First-principles data

| Compound | Space group | Case | Functional | Remark | Result |
|---|---|---|---|---|---|
| gaseous MoOCl3 | - | name: trichlorooxomolybdenum | ωB97X-D3(BJ) | - | maximum Hirshfeld net spin (α − β) at any one chlorine centre 0.11 |
| CF4 adsorbate on a clean RuAl(110) substrate | - | 1.00 intact molecules per nm² | r2SCAN+rVV10 | - | shortest non-bonded adsorbate F to surface Ru distance 3.16 angstrom; largest adsorption-induced change in C-F bond length 0.004 angstrom |
| polar o-phase (Pca21) HfO2 (111) film with 5 layers of metal ions and vacuum on both sides | - | biaxially strained by +1.5%, bare surfaces, polar axis [001] | r2SCAN+rVV10 | not checked against measurements; the k-mesh can miss a band edge | ionization potential E_vac − E_VBM at the positively polarized surface 5.28 eV; IE of the P⁻ face 7.10 eV; electron affinity of the positive polar surface 2.33 eV; electron affinity of the negative polar surface 4.15 eV; calculated bandgap energy (counting any surface states) 2.95 eV |
| a-InGaZnO4 | - | Zn atom (neighbours O at 1.90, 2.02, 2.04 and 2.32 Å; H at 1.78 Å; nearest metal Zn at 2.93 Å; 1.78 Å from the defect) at an O vacancy holding two H (charge +1; as two H on metals; the missing O was bonded to 2 In, 1 Ga and 1 Zn; nearest metals Ga at 2.1 Å, In at 2.2 Å, Zn at 2.3 Å, In at 2.5 Å and Zn at 3.2 Å) | HSE06 on r2SCAN geometries | a learned potential made the glass; the structure isn't a minimum in HSE06; this form is never the stable one in HSE06 | atomic s spin population ρ_s in the PAW sphere -0.007 electrons; p contribution to the atom's net spin in its projector augmented-wave (PAW) sphere 0.011 electrons; d-orbital spin population in the atom's PAW sphere 0.045 electrons |
| dried amorphous SiO2 surface with strained, exposed Si and a free OH density of 1.4 nm⁻² | - | C atom (bonded to H, 2 C and Ru; one of 5 alike) of intact adsorbed (2,4-dimethylpentadienyl)(ethylcyclopentadienyl)ruthenium, θ = 0.69 nm⁻² | r2SCAN+rVV10 | one small patch, and a learned potential made the glass; the surface is metastable, as it has a lower form | bonded C–H distance 1.08 angstrom; smallest bond length d(C–C) 1.42 angstrom; longest C-C bond distance 1.44 angstrom; bonded C–Ru distance 2.19 angstrom; vertical offset Δz from the highest non-H atom of the pre-adsorption surface 3.8 angstrom |
| 4H-SiC | - | defect pair of oxygen at an interstitial site and antisite silicon on the carbon sublattice, 4H structure, charge state +2, at the carbon site coordinated by 4 silicon atoms at 1.88 to 1.90 Å | DFT (r2SCAN) | such values missed their lab check; the frozen core may make Si's shifts 10 to 20% too large | initial-state chemical shift of the silicon 2p binding energy, referenced to the perfect lattice, for the atom with the higher value of 2 distinct kinds lying 3.3 Å from the centre of the defect 1.08 eV; initial-state Si 2p core-level shift ΔE_B with respect to the perfect crystal for the atom at 3.6 Å from the defect centre 0.69 eV; initial-state Si 2p core-level shift ΔE_B with respect to the perfect crystal for the atom at 3.7 Å from the defect centre 0.78 eV; initial-state Si 2p core-level shift ΔE_B with respect to the perfect crystal for the atom at 4.3 Å from the defect centre 1.52 eV |
| Al_Nb in NbSi2(10-12) (Si-terminated, site depth 1.2 Å) | - | - | r2SCAN+rVV10 on rescaled rev-vdW-DF2 geometries | the same calculation in rev-vdW-DF2 missed its lab check on pure metals | E_f(Al_Nb) with respect to solid Al and Nb 1.71 eV; E_seg (vs. equivalent site 4.1 Å deep, negative when this site is preferred) -1.59 eV |
| Ta(CH3)2Cl* → Ta(CH3)2* + Cl* on the Al-terminated Al3Ta(110) surface | - | - | r2SCAN+rVV10//rev-vdW-DF2 | the same calculation in rev-vdW-DF2 missed its lab check | activation energy from the adsorbed reactant 0.58 eV |
| hexagonal La2O3 | - | manganese atom occupying a lanthanum lattice site, net spin moment: 2 μB for charge +4, 1 μB for charge +3 | DFT (r2SCAN) | the spin is unsure; may be a broken-symmetry spin state; one charge would lose its carrier to a band; such energies were too low in their lab check | vertical PL energy, conduction band electron captured by the defect at q = +4 3.83 eV |
| polar orthorhombic (Pca21) HfO2 with La on 6.25% of the cation sites and compensating vacancies on 1.56% of the O sites | - | (001) film at +1% biaxial strain, one quasi-random Hf30La2O63 cell | DFT-LDA | not checked against measurements | ⟨ε^S⟩, static relative permittivity 22.9; ε_⊥ (static, normal to the film plane, fixed strain) 23.1; average high-frequency dielectric constant ε_∞ 5.13; static dielectric constant along the long a axis at fixed strain 20.6; static dielectric tensor component ε_22 at constant strain 25.0; static k value along the polar c axis at fixed strain 23.1 |
| the aqueous cleavage of the Sb-O bond of Sb(OH)2-OSb(OH)2 (a cluster model of the native oxide of a III-V compound of Sb) by HF2⁻ | - | 3 further explicit waters, etchant at 1 mol/L, associative path | ωB97M-V/SMD//B3LYP-D4 | this method missed its lab check | gas-phase electronic energy component of the Gibbs free energy of activation at 25 °C -118.5 kJ/mol; continuum solvation contribution to ΔG‡ at 25 °C 94.3 kJ/mol; ZPE correction to the activation free energy at 25 °C 0.9 kJ/mol; thermal enthalpy part of the Gibbs energy barrier at 25 °C -2.0 kJ/mol; -TΔS term in the Gibbs free energy barrier at 25 °C 59.8 kJ/mol |
| an O vacancy in amorphous In-Zn oxide (In:Zn = 5:1) | - | 174-atom sample no. 2 | r2SCAN + transition-state theory | a learned potential made the glass; not checked against measurements | log10 D (cm²/s) at 100 °C, E_F at the CBM, with trapping in charge state 0 -17.2; log10 D (cm²/s) at 200 °C, E_F at the CBM, with trapping in charge state 0 -14.1; log10 D (cm²/s) at 300 °C, E_F at the CBM, with trapping in charge state 0 -12.2; log10 D (cm²/s) at 400 °C, E_F at the CBM, with trapping in charge state 0 -10.9 |
| clean Si(001)-2×1, with its top layer of P | - | neutral Sn atom on Si's site, periodic cell with a 2.36 nm² cross section | rev-vdW-DF2//r2SCAN+rVV10 | r2SCAN+rVV10 missed its lab check; includes a rearrangement of the surface | segregation energy from the ninth atomic layer to the third atomic layer (under a dimer row) (negative if favourable) 0.35 eV |
| amorphous ternary oxide containing indium and zinc in a mole ratio of 1 to 1 | - | In atom (bonded to 6 O; 3.78 Å from the defect) at interstitial H (charge -1; as H on metal; nearest metals In at 2.0 Å, In at 2.0 Å, Zn at 2.8 Å, In at 2.9 Å and In at 3.8 Å) | LAK on r2SCAN geometries | such values missed their lab check, which had only other elements; a learned potential made the glass; usually not the lowest form at this charge; the sign means little, as η is near 1 | ¹¹⁵In C_Q 248 MHz |
| polar o-phase (Pca21) Hf0.5Zr0.5O2 (001) film with 2 layers of metal ions and vacuum on both sides | - | polar c axis, layer-by-layer Hf/Zr ordering, coverage of 2 H2O on each face with 1 H⁺ relocated from the positive to the negative face, both per 26 Å² | r2SCAN+rVV10 | not checked against measurements | mean bond length in cation plane 1 from the P+ surface 2.140 angstrom; mean bond length in cation plane 2 from the P+ surface 2.135 angstrom |
| tetragonal (P42/nmc) HfO2 with Ba on 3.12% of the cation sites and compensating vacancies on 1.56% of the O sites | - | clamped to the polar phase's (001) plane at -1% biaxial strain, in its own lowest orientation, one quasi-random Hf31BaO63 cell | HSE06 on r2SCAN+rVV10 geometries | not checked against measurements; the tetragonal cell is distorted, and is tetragonal only on average | HOMO offset relative to the polar Pca2_1 film, with levels aligned at the anions -0.03 eV; conduction-band-minimum shift from the polar Pca21 film's value, anion-aligned 0.23 eV |
| substitutional B on one Si site 2.5 Å below the Si-terminated (112) surface of tetragonal WSi2 | - | - | rev-vdW-DF2 | this method missed its lab check on pure metals | substitution energy of B for Si (B referenced to gas-phase BH3 minus 3/2 H2, Si to solid Si) -0.10 eV; E_seg (vs. equivalent site 4.4 Å deep, negative when this site is preferred) -0.68 eV |
| gaseous SnH3(iPr) | - | name: trihydrido(isopropyl)tin | ωB97M-V//ωB97X-D3(BJ) | not checked against measurements | IP_vert 9.50 eV; AIE (cation is a loosely bound fragment complex) 8.34 eV |
| a-Al2O3 functionalized with OH at 7.2 groups/nm² | - | O atom (in CH2O; bonded to C, and to Al of the surface) of reacted HCHO (turned into CH3O2 (with OH from the slab, on Al)), θ = 0.90 nm⁻² | PBEsol ΔSCF on r2SCAN+rVV10 geometries | one small patch, and a learned potential made the glass; the surface is metastable, as it has a lower form; other products may be lower | O 1s core-electron binding energy (CEBE) from the adsorbate-free substrate's vacuum level on a scale anchored to one measured line 536.38 eV; O 1s binding energy shift relative to the substrate peak 0.34 eV |
| In- and Nb-codoped o-Hf0.5Zr0.5O2 (Pca2₁), In at 12.5% and Nb at 12.5% of the cation sublattice | - | fully relaxed, one Hf12Zr12In4Nb4O64 SQS, lowest unconstrained polarization switching pathway found for 32 f.u. | r2SCAN+rVV10 | not checked against measurements | energy barrier for polarization reversal 42.0 meV per formula unit |
| gas-phase reaction SnH2Et2 → SnH2Et + Et | - | - | a collision-limit estimate on PBE0-D3(BJ) | not checked against measurements | log10 of an upper bound on the high-pressure rate constant in s⁻¹ at 200 °C -8.5; log10 of an upper bound on the high-pressure rate constant in s⁻¹ at 300 °C -3.5; log10 of an upper bound on the high-pressure rate constant in s⁻¹ at 400 °C 0.0 |
| reaction N2H4* + O* → NH2NH* + OH* on the Mo(110) surface | - | - | harmonic transition-state theory on optB88-vdW//rev-vdW-DF2 | the same calculation in rev-vdW-DF2 missed its lab check on barriers; the barrier may be too low, as DFT didn't follow the whole path | log10 of the site-normalized forward rate constant in s⁻¹ at unit coverages, 200 °C 6.5; log10 of the site-normalized forward rate constant in s⁻¹ at unit coverages, 300 °C 7.6; log10 of the site-normalized forward rate constant in s⁻¹ at unit coverages, 400 °C 8.4; log10 of the backward rate constant in site⁻¹ s⁻¹ at 300 °C and unit coverages 6.5 |
| bare W(110) versus 4H-SiC(0001), with one H on each top Si atom | - | initial uptake of tetrakis(dimethylamido)hafnium after the inhibitor (dimethylamino)trimethylsilane (100 Pa; a full layer wherever it stays), P_prec = 10 Pa | transition-state theory on optB88-vdW//r2SCAN+rVV10 (no better than guessing on published processes) | r2SCAN+rVV10 missed its lab check on sticking probabilities; first steps on ideal surfaces, not a film's selectivity; this approach missed its lab check on selectivity; uptake on H-terminated SiC is rough; uptake on W(110) may be too high | log10 of the uptake rate on W(110) over that on H-terminated SiC (150 °C) 1.3; log10 of the uptake rate on W(110) over that on H-terminated SiC (250 °C) 0.8; log10 of the uptake rate on W(110) over that on H-terminated SiC (350 °C) 0.5 |
| 2H-WSe2 | No. 194 | lithium atom occupying a tungsten lattice site | hybrid DFT (HSE06) | a lower state may be missing | 300 K emission peak width (FWHM) for capture of a VBM hole by the -2 charge state 0.17 eV |
| FE KNbO3 (tetragonal, P4mm, (001) orientation) between the Ir-terminated faces of two IrAl(001) electrodes shorted together | - | 17-cation-layer film, NbO2 termination, CsCl-structured IrAl strained to the film lattice, abrupt monodomain model | HSE06 band edges on the r2SCAN+rVV10 line-up | this method missed its lab check; the electrode is strained by up to 6.1%; sensitive to the k-mesh; carriers spilled into the film in r2SCAN+rVV10, so barriers and fields reflect a pinned band edge, not the interface | electron Schottky barrier height with polarization pointing away from the interface 0.34 eV; φ_Bn at the interface where P points from the film into the electrode -0.31 eV; depth of the valence-band maximum below the electrode Fermi level (P away from the interface) 2.57 eV; p-type Schottky barrier with polarisation pointing towards the interface 3.21 eV |
| Al3Sc | No. 221 | Pd substituting for Sc at the (111) antiphase boundary, 1/2[1-10] translation across the fault plane | r2SCAN (VASP) | - | Q_Bader(Pd), site nearest the fault plane -2.0 e; minimum Pd–Al separation for the site nearest the fault plane 2.588 angstrom; Pd off-site displacement (site nearest the fault plane) 0.35 angstrom; Bader charge of Pd far from the fault -2.2 e; distance from Pd to its nearest Al neighbor in the bulk-like region far from the fault 2.521 angstrom; off-center displacement of Pd far from the fault 0.62 angstrom |
| reaction AlCpI2* → AlCpI* + I* on Al/Co-terminated CoAl(110) | - | - | r2SCAN+rVV10//rev-vdW-DF2 | this method puts whole depositions too far uphill; a bond is so stretched that an adsorbate may be little more than its pieces; close to its periodic image, so may depend on the cell's size; the slab's lower magnetic state isn't used | ΔE of reaction with adsorbates at infinite separation 0.00 eV |
| Pd4/Cu(111) | - | lowest-energy isomer identified, without surface reaction | r2SCAN+rVV10 | this method missed its lab check; a larger cell may hold a lower, longer shape | island binding energy per atom with respect to well-separated adatoms (> 0 if bound) 0.38 eV; energy to remove one atom from the cluster as an isolated adatom 0.61 eV; average energy per atom needed to remove all atoms of the cluster from the surface to vacuum as free atoms 3.93 eV; dissociation energy into adsorbed 2-atom and 2-atom clusters 0.79 eV |
| YPt2Si2 | P4/nmm | r2SCAN structure | r2SCAN + SOC | - | ballistic conductance per unit area across the (001) plane 0.333 ×10¹⁵ S/m²; ballistic conductance per unit area across the (100) plane 0.629 ×10¹⁵ S/m²; ballistic conductance per unit area across the (110) plane 0.622 ×10¹⁵ S/m²; ballistic conductance per unit area across the (101) plane 0.593 ×10¹⁵ S/m²; ballistic conductance per unit area across the (111) plane 0.604 ×10¹⁵ S/m² |
| clean NiAl(110) surface | - | full inhibitor layer of aniline (bound by aniline → C6H6N* + ½ H2), 4.3 molecules per nm² in a 0.92 nm² surface cell | r2SCAN+rVV10 | - | mean d_N-Ni at the adsorbate-surface interface 2.08 angstrom; mean d_N-Al at the adsorbate-surface interface 1.93 angstrom; Bader charge of the largest adsorbed moiety of a molecule, averaged over the molecules -0.74 e; dipole moment change per cell with respect to the uninhibited surface (positive end outward = positive) 0.54 e Å |
| Si dangling bond back-bonded to three Si atoms near the Al2O3/Si(001) interface | - | 0.5 Å into the Si from interface 2, the lower (001) face of Si against Al2O3, total charge 0, reaction: Si• + H2 → Si-H + H | DFT (r2SCAN) | one path at one site in one model; the released atom ends up bonded, not free; only H's modes are counted; the same calculation in HSE06 missed its lab check | ΔZPE of the forward barrier for H -0.148 eV; change in forward barrier height due to zero-point energy, deuterated -0.105 eV; ΔE_ZPE,rev (H) -0.175 eV; ZPE correction to the reverse activation energy (D) -0.124 eV; reaction ZPE change, products minus reactants, with ¹H 0.027 eV; ZPE(final state) − ZPE(initial state), D isotope 0.019 eV |
| amorphous In-Ga-Zn oxide (In:Ga:Zn = 2:2:1) | - | O atom (bonded to 2 In and 1 Ga; 2.47 Å from the defect) at interstitial H (charge -1; as a hydroxyl; nearest metals Ga at 2.7 Å, In at 2.7 Å, In at 2.8 Å, In at 2.9 Å and In at 3.1 Å) | DFT (r2SCAN) | not checked against measurements; a learned potential made the glass; metals trap two of the electrons, and in HSE06 such forms are almost never as stable as charge +1; without the cell's charged background, about 0.2 eV higher per unit of positive charge; with the core hole its sign may differ | ΔE_B(O 1s, initial state) with respect to the pristine-film O average -0.13 eV; O 1s binding energy shift without final-state effects, relative to the same atom in the absence of the defect -0.08 eV |